DFT results

Q: What does PBEsol at r2SCAN's lattice give for N on P's site next to a vacancy of P in zinc-blende GaP (F-43m) (charge -1, C1 symmetry, local vibrational mode: the 2nd highest of 3)?
A: The ω$_{harm}$ (64-site cell, 1 k-point) is 483 cm-1.

Q: What does PBEsol give for the band of the Si-O stretch of OH bonded to Si (3 modes per cell) at the reacting site before the step O-H* + SiMe3Cl → O-SiMe3* + HCl on a-SiO$_2$ surface at a coverage of 4.1 OH/nm² (slab model with a cell area of 1.5 nm²) (remark: such values missed their lab check in r2SCAN+rVV10; one small patch, and a learned potential made the glass)?
A: The intensity-weighted mean harmonic frequency is 941 cm-1.

Task: estimate the rev-vdW-DF2 result for the band of the umbrella of CH3 bonded to Ga (one mode per cell) at the reacting site before the step AlMe2* → AlMe* + Me* (earlier: AlMe3 monomer dissociates at its bond to Me) on clean a-InGaZnO$_4$ (slab model with a cell area of 1.2 nm²) (remark: such values missed their lab check in r2SCAN+rVV10; one small patch, and a learned potential made the glass).
Answer: ω$_{harm}$ 1190 cm-1

Q: What does rev-vdW-DF2 give for the band of the bend of NH bonded to three Ru (mixed with the in-plane vibration of H bonded to three Ru; 2 modes per cell) at the reacting site after the step NH2* → NH* + H* (earlier: NH2 is adsorbed alone) on adsorbate-free Ru(0001) (slab model with a cell area of 1.0 nm²) (remark: such values missed their lab check in r2SCAN+rVV10; the product may have lower forms)?
A: The intensity-weighted mean harmonic frequency is 714 cm-1.

Q: What does PBEsol give for the band of the rock of CH3 bonded to Si (mixed with the antisymmetric Si-C stretch of CH3 bonded to Si; the 2nd highest in wavenumber of 3 such; 2 modes per cell) at the reacting site after the step SiMe3(NMe2) → SiMe3* + NMe2* on adsorbate-free Al(111) (slab model with a cell area of 1.1 nm²) (remark: such values missed their lab check in r2SCAN+rVV10; the product may have lower forms)?
A: The intensity-weighted mean harmonic frequency is 699 cm-1.

Q: What does rev-vdW-DF2 give for the band of the N-C stretch of CH3 bonded to N (mixed with the N-C stretch of CH2 bonded to two Mo and N; one mode per cell) at the reacting site after the step NMe2* → MeN=CH2* + H* (earlier: NMe2 is adsorbed alone) on adsorbate-free Mo(110) (slab model with a cell area of 1.1 nm²) (remark: such values missed their lab check in r2SCAN+rVV10; the product may have lower forms)?
A: The ω$_{harm}$ is 1119 cm-1.

Task: estimate the r2SCAN+rVV10 result for the band of the Hf-Cl stretch of Cl bonded to Hf (one mode per cell) at the reacting site after the step HfCl3* → HfCl2* + Cl* (earlier: HfCl4 dissociates at its bond to Cl) on adsorbate-free monoclinic HfO$_2$($\bar{1}$11) (slab model with a cell area of 1.3 nm²) (remark: such values missed their lab check in r2SCAN+rVV10; the product may have lower forms; less sure, as it couples to atoms that were held).
Answer: ω$_{harm}$ 390 cm-1

Task: estimate the rev-vdW-DF2 result for the band of the symmetric C-H stretch of CH3 bonded to Si (3 modes per cell) at the reacting site after the step SiMe3(NMe2) → SiMe3* + NMe2* on bare (110) facet of InP (slab model with a cell area of 1.5 nm²) (remark: the product may have lower forms).
Answer: intensity-weighted mean harmonic frequency 2907 cm-1

Q: What does rev-vdW-DF2 give for the band of the scissor of NH2 bonded to Hf and Si (mixed with the scissor of NH2 bonded to Hf; scissor of NH2 bonded to Si; 2 modes per cell) at the reacting site before the step N-H* + N-Hf(NH2)3* → (N)2Hf(NH2)2* + NH3 (earlier: HfCl4 binds at N-H and loses Cl as HCl, then NH3 replaces the grafted group's Cl with NH2, releasing HCl (three times)) on β-Si$_3$N$_4$(0001) surface terminated with 6.0 NH$_2$ and 6.0 NH per nm² (slab model with a cell area of 1.5 nm²) (remark: such values missed their lab check in r2SCAN+rVV10)?
A: The intensity-weighted mean harmonic frequency is 1530 cm-1.

Task: estimate the PBEsol at r2SCAN's lattice result for a nitrogen–nitrogen defect pair (N$_\text{O}$–N$_\text{O}$) in A-type La$_2$O$_3$ (charge +3, at a 4-fold site of O, C2h symmetry, local vibrational mode: the only one, mainly a stretch of N-N) (remark: its lab check passed, but had no case like this).
Answer: harmonic vibrational wavenumber 1840 cm-1

Q: What does PBEsol at r2SCAN's lattice give for a vacancy–boron defect pair (V$_\text{Al}$–B$_\text{Al}$) in AlN (aluminum nitride) (charge -3, C1 symmetry, local vibrational mode: the only one, mainly a stretch of N-B) (remark: the structure may be metastable in r2SCAN)?
A: The harmonic vibrational wavenumber is 964 cm-1.

Q: What does PBEsol at r2SCAN's lattice give for Si on Zr's site next to Y on Zr's site in monoclinic ZrO2 (P21/c) (charge -1, C1 symmetry, local vibrational mode: the highest of 3) (remark: its lab check passed, but had no case like this)?
A: The harmonic vibrational wavenumber is 888 cm-1.

Task: estimate the r2SCAN+rVV10 result for the band of the skeletal bend at N bonded to two C and two W (mixed with the rock of CH3 bonded to N; the highest in wavenumber of 3 such; one mode per cell) at the reacting site after the step SiMe3(NMe2) → SiMe3* + NMe2* on adsorbate-free W(110) (slab model with a cell area of 1.1 nm²) (remark: such values missed their lab check in r2SCAN+rVV10; the product may have lower forms).
Answer: ω$_{harm}$ 521 cm-1 and harmonic frequency with H replaced by D 442 cm-1

Q: What does r2SCAN+rVV10 give for the band of the Si-O stretch of O bonded to Hf and Si (mixed with the symmetric Hf-O stretch of O bonded to Hf and Si; the higher in wavenumber of 2 such; one mode per cell) at the reacting site after the step O-H* + O-HfCl3* → (O)2HfCl2* + HCl (earlier: HfCl4 binds at O-H and loses Cl as HCl) on Si(100)-(2×1), with one OH and one H on each dimer, and every OH on the same side of the row (1.2 nm² cell) (remark: the product may have lower forms)?
A: The ω$_{harm}$ is 943 cm-1 and the harmonic frequency with H replaced by D is 943 cm-1.

Task: estimate the PBEsol result for the band of the bend of OH bonded to three Y (the lower in wavenumber of 2 such; one mode per cell) at the reacting site before the step O-H* + SiMe3(NMe2) → O-SiMe3* + HNMe2 on hydroxylated bixbyite Y2O3(111), with 3.1 bridging OH per nm² (1.9 nm² cell) (remark: such values missed their lab check in r2SCAN+rVV10).
Answer: ω$_{harm}$ 464 cm-1

Task: estimate the rev-vdW-DF2 result for the band of the O-H stretch of OH bonded to two Al (the lower in wavenumber of 2 such; one mode per cell) at the reacting site before the step O-H* + RuCp2 → O-Ru(C5H5)* + CpH on OH-terminated α-Al$_2$O$_3$(0001) with 15.3 bridging OH nm⁻² (slab model with a cell area of 1.4 nm²) (remark: such values missed their lab check in r2SCAN+rVV10).
Answer: ω$_{harm}$ 3672 cm-1

Q: What does RPBE at r2SCAN's lattice give for a vacancy of O next to interstitial H in cubic Sc2O3 (Ia-3) (charge +1, C1 symmetry, local vibrational mode: the 3rd highest of 3) (remark: the H fills the vacancy)?
A: The harmonic vibrational wavenumber is 886 cm-1.

Q: What does PBEsol give for the band of the C-H stretch of CH3 bonded to N (the lower in wavenumber of 2 such; one mode per cell) at the reacting site after the step SiMe3(NMe2) → SiMe3* + NMe2* on bare Ge(100), with buckled dimers (p(2×2)) (1.3 nm² cell) (remark: the product may have lower forms)?
A: The ω$_{harm}$ is 2807 cm-1.

Task: estimate the PBEsol at r2SCAN's lattice result for O on As's site next to O on As's site in zinc-blende GaAs (F-43m) (charge +2, C2v symmetry, local vibrational mode: the 2nd highest of 6, shared by the defect's O and O).
Answer: ω$_{harm}$ (64-site cell, 1 k-point) 389 cm-1